{"compound": "SnPd4", "space_group": "P2/m", "method": "SCAN+rVV10", "density of states within about 0.4 eV of the Fermi level [states/eV per atom]": 0.499}
{"compound": "PtGdCdGe2", "space_group": "F222", "method": "DFT-r2SCAN", "density of states within about 0.4 eV of the Fermi level [states/eV per atom]": 0.244, "spin polarisation near the Fermi level [%]": -9.01, "largest spin moment on one atom [μB]": 7.130}
{"compound": "Ni2CrIn3O6", "space_group": "C2/m", "method": "DFT-PBEsol", "density of states within about 0.4 eV of the Fermi level [states/eV per atom]": 0.429, "spin polarisation near the Fermi level [%]": 71.83, "shear modulus (Hill average) [GPa]": 55.23, "Young's modulus (Hill average) [GPa]": 147.5, "highest zone-centre vibration of the computed cell [cm⁻¹]": 543.5, "largest spin moment on one atom [μB]": 2.121}
{"compound": "La2AgPt5Al4", "space_group": "Cmmm", "method": "DFT-HSE06", "remark": "doubtful", "density of states within about 0.4 eV of the Fermi level [states/eV per atom]": 0.389}
{"compound": "CdHgO2", "space_group": "P4/mmm", "method": "DFT-PBEsol", "density of states within about 0.4 eV of the Fermi level [states/eV per atom]": 0.190, "highest zone-centre vibration of the computed cell [cm⁻¹]": 351.6, "energy of mixing from CdO and HgO in the Fm-3m structure [meV/atom]": 5.872}
{"compound": "In2NSb", "space_group": "P3m1", "method": "DFT-PBEsol", "remark": "doubtful", "density of states within about 0.4 eV of the Fermi level [states/eV per atom]": 0.382}
{"compound": "Al6C3Te2S", "space_group": "C2", "method": "DFT-r2SCAN", "density of states within about 0.4 eV of the Fermi level [states/eV per atom]": 0.159, "highest zone-centre vibration of the computed cell [cm⁻¹]": 662.9, "energy of mixing from Al2CS and Al2CTe in the P-4m2 structure [meV/atom]": 32.23}
{"compound": "NiPdCaP2", "space_group": "F222", "method": "optB88-vdW", "density of states within about 0.4 eV of the Fermi level [states/eV per atom]": 0.490}